| formula | space group | case | method | result |
|---|---|---|---|---|
| TiSiO4 | P-421m | - | HSE06 hybrid DFT | lattice parameter a 4.362 Å; unit cell dimension c 5.667 Å |
| Ta₄N₅ | - | (100)-oriented slab, about 14 Å thick, with O for the outermost N | HSE06 hybrid DFT | calculated energy band gap 0.0 eV |